* V2CAsP [P2/m]: HSE06+D3(BJ) (remark: doubtful: the cell and its end members may not have kept one structure) energy relative to the composition-weighted average of V2CAs2 and V2CP2 in their R-3m forms 0.974 meV atom⁻¹